Calculated properties

PBE+D3(BJ) run on W4Se3Te5 [Pm, #6] finished: density of states within about 0.4 eV of the Fermi level = 0.268 states/eV per atom